Computed values

r²SCAN on PBEsol geometries run on NiSi in Pnma, randomly placed Ag atoms on Ni sites, 3.1 per 100 lattice sites, or 6% of the Ni sites finished: density of states at the Fermi level = 0.27 states/(eV atom)
ωB97M-V/SMD//B3LYP-D4 run on the aqueous cleavage of the Si-Si bond of SiH(SiH3)2-SiH3 (a cluster model of silicon) by HF, no further explicit waters, etchant at 1 mol/L, direct path with no adduct (remark: this method missed its lab check) finished: ΔG‡(25 °C, largest rise from reactants or any earlier minimum) = 187.6 kJ/mol, lg(k/s⁻¹) per bond from Eyring theory at 25 °C and c(etchant) = 1 mol/L = -20.1, Eyring log(k_2/M⁻¹ s⁻¹) per bond at 25 °C and infinite dilution = -20.1